PdPtCo₂O₄ (C2/m), (010)-plane biaxial strain: +2%, cell clamped out of plane by LDA => mean distance to the nearest neighbour 1.917 Å, shortest distance from Co to its first shell of neighbours 1.880 Å, longest distance from Co to its first shell of neighbours 1.902 Å